Simulation summary

* PbSn2O3 (space group P4/nmm): PBE0@PBE calculated band gap 1.5 eV
* SrSnSe2 (space group R-3m): DFT-PBE density 5.039 g/cm³, mean distance to the nearest neighbour 3.097 Å, lattice constant a 4.390 Å, lattice constant c 21.58 Å, mean distance from the Sr site to its 6 nearest neighbours 3.129 Å